Computed values

Within r²SCAN with half a core hole, the O atom (of those within 4 Å) whose 1s level changes most at an O vacancy (charge +2) in amorphous In-Ga-Zn oxide (In:Ga:Zn = 2:1:1) (remark: such values missed their lab check; a learned potential made the glass; some sites aren't minima in HSE06; some sites include a lasting rearrangement of the glass) is found to have a scatter (1σ) of the centroid of the O K-edge absorption (over 34 sites) of 0.31 eV, a centroid of the O K-edge absorption (over 528 to 548 eV, with 1 eV broadening, calibrated to ZnO's measured peak, mean over the 4 sites where it's bonded to 2 In and 1 Ga) of 538.58 eV, a centroid of the O K-edge absorption (over 528 to 548 eV, with 1 eV broadening, calibrated to ZnO's measured peak, mean over the 4 sites where it's bonded to 2 In, 1 Ga and 1 Zn) of 538.87 eV, a centroid of the O K-edge absorption (over 528 to 548 eV, with 1 eV broadening, calibrated to ZnO's measured peak, mean over the 3 sites where it's bonded to 2 In and 2 Zn) of 538.50 eV, a centroid of the O K-edge absorption (over 528 to 548 eV, with 1 eV broadening, calibrated to ZnO's measured peak, mean over the 3 sites where it's bonded to 3 In and 1 Ga) of 538.49 eV and a centroid of the O K-edge absorption (over 528 to 548 eV, with 1 eV broadening, calibrated to ZnO's measured peak, mean over the 6 sites where it's bonded to 1 In, 1 Ga and 1 Zn) of 538.79 eV.